First-principles data

* Ge3 Se8 Sn1 in C2, monoclinic: GGA-PBEsol bulk modulus 17 GPa
* SrCaY4O8 in Amm2: r²SCAN bulk modulus 129 GPa
* Cu1 Y1 Zn1 in P-62m, hexagonal: GGA-PBEsol bulk modulus 87 GPa
* Mg2 Pd3 Sb1 in P-3m1, trigonal: PET-MAD-S 1.6 (machine-learned potential) bulk modulus 98 GPa
* Al3 Pt1 Ru4 Ti2 in R3m, rhombohedral: PET-OMat-S (machine-learned potential) bulk modulus 204 GPa
* Mg2 Pb4 S5 Sn2 Te3 in P1, triclinic: PET-OMAD-S (machine-learned potential) bulk modulus 29 GPa
* Ge3 Na1 Si3 in Cmc21, orthorhombic: MACE-MPA-0 (machine-learned potential) (remark: doubtful: it relaxed to a cell whose proportions differ from the given one's by over 8%) bulk modulus 58 GPa
* Cd1 Hg2 Te5 Zn2 in C2, monoclinic: PET-OMAD-S (machine-learned potential) bulk modulus 43 GPa